DFT results

[r2SCAN on HSE06 geometries] silicon-I, complex formed by Fe at an interstitial site and H at an interstitial site, charge +1, spin 1, about Cs symmetry, nucleus: Si with 4 Si at 2.34 to 2.53 Å and 1 Fe at 2.35 Å, 2.35 Å from the atom with the most spin: Voronoi spin population of the atom = 0.018 electrons